First-principles data

compound & system & method & remark & Fermi-level-independent charge state in the band gap of amorphous InGa3Zn2O8 [e] \\
\hline
regular Ga atom (as a self-trapping site) near the interface of amorphous Al2O3 on amorphous InGa3Zn2O8 & d = 1.1 Å from interface 1 into a-InGa3Zn2O8, local coordination 4 × O & HSE06 hybrid DFT & one site in one model; shallow levels aren't counted & 0.00 \\